Calculated properties

r²SCAN+rVV10 run on low-cristobalite SiO₂(101) (single-silanol coverage: 4.9 nm⁻²), band of the antisymmetric Hf-Cl stretch of Cl bonded to Hf (one mode per cell) at the reacting site after the step Mg-O-H* + HfCl4 → Mg-O-HfCl3* + HCl (earlier: MgCp2 binds at O-H and loses Cp as CpH, then H2O replaces the grafted group's Cp with OH, releasing CpH), A_cell = 1.6 nm² (remark: not checked against measurements; the product may have lower forms; less sure, as it couples to atoms that were held) finished: infrared intensity per cell for polarization perpendicular to the surface = 49 km/mol